DFT results

BEEF-vdW gives monoclinic Ta4MnNb5Ni2 (C2/m) (remark: doubtful: it includes the strain energy of another functional's geometry) a mixing enthalpy with respect to R-3m Ta2Nb3Ni and R-3m Ta2Mn3Ni of 20.27 meV per atom.

rev-vdW-DF2 gives monoclinic BiSb3As4Se4 (Cm) a V/N of 27 Å³/atom.